Formula	Space group	System	Theory	Remark	Result
Gd₄Sb₃	I4̄3d, cubic	In at the Sb position (In_Sb), sublattice concentration 1/12	HSE06	-	near-Fermi-level density of states (DOS, window half-width ≈ 0.4 eV) 0.331 states/eV per atom; spin polarization near the Fermi level 80.60 %; net spin magnetic moment per cell 122 μ_B; largest local spin magnetic moment μ_spin 7.436 μ_B
Mg2Pd4Pt2B	I4/mmm	-	HSE06	-	near-Fermi-level density of states (DOS, window half-width ≈ 0.4 eV) 0.264 states/eV per atom
YbCuAl2	C2/m	neutral Al vacancy, 36-atom cell	HSE06	-	near-Fermi-level density of states (DOS, window half-width ≈ 0.4 eV) 0.356 states/eV per atom
RbMnAs	P4/nmm, tetragonal	neutral As-on-Mn antisite (As_Mn), 24-atom supercell	PBEsol	-	near-Fermi-level density of states (DOS, window half-width ≈ 0.4 eV) 0.465 states/eV per atom; spin polarization near the Fermi level -13.56 %; net spin magnetic moment per cell 5.575 μ_B; largest local spin magnetic moment μ_spin 3.397 μ_B
AgCu	R3̄m, rhombohedral	Cd at the Ag position (Cd_Ag) (site 3 of 3), 20% Cd-doped	rVV10	-	near-Fermi-level density of states (DOS, window half-width ≈ 0.4 eV) 0.286 states/eV per atom
YScAgCu	P4mm, tetragonal	neutral Ag-on-Y antisite (Ag_Y), 32-atom supercell	LDA	-	near-Fermi-level density of states (DOS, window half-width ≈ 0.4 eV) 0.817 states/eV per atom
GdAgCu₄	F4̄3m, cubic	Mn at the Cu position (Mn_Cu), sublattice concentration 1/16	optPBE-vdW	-	near-Fermi-level density of states (DOS, window half-width ≈ 0.4 eV) 0.530 states/eV per atom; spin polarization near the Fermi level -17.01 %; net spin magnetic moment per cell 31.78 μ_B; largest local spin magnetic moment μ_spin 6.790 μ_B
HfTi₂Al₄	I4/mmm, tetragonal	In at the Al position (In_Al), sublattice concentration 1/16	LDA	-	near-Fermi-level density of states (DOS, window half-width ≈ 0.4 eV) 0.755 states/eV per atom
ordered TiBr₀.₅I₂.₅	Amm2, orthorhombic	-	rVV10	-	near-Fermi-level density of states (DOS, window half-width ≈ 0.4 eV) 0.806 states/eV per atom; largest local spin magnetic moment μ_spin 0.011 μ_B
MgScPtCu	F4̄3m, cubic	Ni at the Pt position (Ni_Pt), sublattice concentration 1/8	GAM	-	near-Fermi-level density of states (DOS, window half-width ≈ 0.4 eV) 0.632 states/eV per atom
Sc2SeS	P63/mmc	-	r²SCAN	-	near-Fermi-level density of states (DOS, window half-width ≈ 0.4 eV) 0.395 states/eV per atom
cubic BaFeO3	Pm-3m	As substituting for Fe, 1 in 7	PBEsol	-	near-Fermi-level density of states (DOS, window half-width ≈ 0.4 eV) 0.238 states/eV per atom; spin polarization near the Fermi level -23.07 %; net spin magnetic moment per cell 21.73 μ_B
YGa₆	P4/nbm, tetragonal	neutral Y-on-Ga antisite (Y_Ga) (5-fold site), 28-atom supercell	PBEsol	-	near-Fermi-level density of states (DOS, window half-width ≈ 0.4 eV) 0.326 states/eV per atom
Y6BiO12	R-3	S substituting for O (3-fold site), 8.33% S	r²SCAN+SOC	-	near-Fermi-level density of states (DOS, window half-width ≈ 0.4 eV) 0.451 states/eV per atom
Sc₅Se₈	C2/m, monoclinic	neutral Sc vacancy defect (Vac_Sc) (site 3 of 3), 26-atom supercell	TASK	doubtful: the cell, or its vacuum, may be too small for this result	near-Fermi-level density of states (DOS, window half-width ≈ 0.4 eV) 0.427 states/eV per atom
Co5NiAgCu	P2	neutral Ag vacancy, 32-atom cell	PBEsol	-	near-Fermi-level density of states (DOS, window half-width ≈ 0.4 eV) 1.194 states/eV per atom; spin polarization near the Fermi level -72.00 %; net spin magnetic moment per cell 36.43 μ_B; largest local spin magnetic moment μ_spin 1.840 μ_B
Ti₆ZnTe₂	P6̄2m, hexagonal	-	r²SCAN	-	near-Fermi-level density of states (DOS, window half-width ≈ 0.4 eV) 0.783 states/eV per atom
Zr₂Ta₃C₅	C2/m, monoclinic	-	r²SCAN+SOC	-	near-Fermi-level density of states (DOS, window half-width ≈ 0.4 eV) 0.263 states/eV per atom
Fe₅Co₆Si	Immm, orthorhombic	neutral Co vacancy defect (Vac_Co) (14-fold site), 24-atom supercell	PBEsol	-	near-Fermi-level density of states (DOS, window half-width ≈ 0.4 eV) 0.800 states/eV per atom; spin polarization near the Fermi level -50.92 %; net spin magnetic moment per cell 43.95 μ_B; largest local spin magnetic moment μ_spin 2.819 μ_B
Nb4Mo5	I4/mmm	Zr substituting for Nb, 1 in 12	HSE06	-	near-Fermi-level density of states (DOS, window half-width ≈ 0.4 eV) 0.515 states/eV per atom
CaPtSiGe₂	I4mm, tetragonal	Sc at the Ca position (Sc_Ca), sublattice concentration 1/5	HISS	-	near-Fermi-level density of states (DOS, window half-width ≈ 0.4 eV) 0.243 states/eV per atom
In₄Au₈BiSb₃	Fmm2, orthorhombic	-	BEEF-vdW	-	near-Fermi-level density of states (DOS, window half-width ≈ 0.4 eV) 0.424 states/eV per atom; ΔH_mix relative to InAu₂Bi (Pmma) and InAu₂Sb (Pmma) -1.307 meV per atom
Ir₂RhPt	P4/mmm, tetragonal	-	r²SCAN	-	near-Fermi-level density of states (DOS, window half-width ≈ 0.4 eV) 1.261 states/eV per atom
TiNbAl₂	I4̄m2, tetragonal	-	BEEF-vdW	-	near-Fermi-level density of states (DOS, window half-width ≈ 0.4 eV) 0.670 states/eV per atom